crystal; system; theory; remark; result
(Mg, La) co-substituted perovskite SrZrO3 (1 Mg on Zr sites and 2 La on Sr sites per 8 formula units); lowest arrangement found, stress-free, space group P1, pseudocubic axes a ≤ b ≤ c, single domain at 0 K and fixed strain; DFT (LDA); "not checked against measurements; the cell is polar, so this may be a frozen ferroelectric's response"; "dielectric constant along a between fields of ±1 MV/cm 31.8; induced polarization P_ind (1 MV/cm, E ∥ a, stiffer sense) 2.72 μC/cm²; energy-storage density W at E = 1 MV/cm (E ∥ a, stiffer sense) 1.36 J/cm³; ΔPa at E = 1 MV/cm (softer polarity) 2.73 μC/cm²; a-axis stored energy density U at 1 MV/cm for the softer polarity 1.37 J/cm³"
perovskite-phase KNbO3; (111) film at +2% biaxial strain, space group Cm, pseudocubic axes a ≤ b ≤ c, single domain at 0 K and fixed strain; DFT (LDA); "the same calculation in r2SCAN+rVV10 missed its lab check; the cell is polar, so this may be a frozen ferroelectric's response"; "large-signal εr (E ⊥ film plane, ±1 MV/cm) 47.8; field-induced polarization perpendicular to the film at 1 MV/cm, for the stiffer field polarity 4.11 μC/cm²; stored energy density U (E = 1 MV/cm, out of plane, stiffer polarity) 2.08 J/cm³"
rutile TiO2 with 2 W for Ti and 1 Ti vacancy in 16 formula units; lowest arrangement found, stress-free, space group Fmmm, the ideal rutile cell's axes a ≤ b, single domain at 0 K and fixed strain; DFT (LDA); "the same calculation in r2SCAN+rVV10 missed its lab check; functionals disagree on whether it's polar; undoped rutile TiO2 comes out much too soft"; "c-axis large-signal dielectric constant κ for a ±1 MV/cm field swing 191; change in c-axis polarization from 0 to 1 MV/cm 16.85 μC/cm²; energy storage density at 1 MV/cm along c 7.11 J/cm³"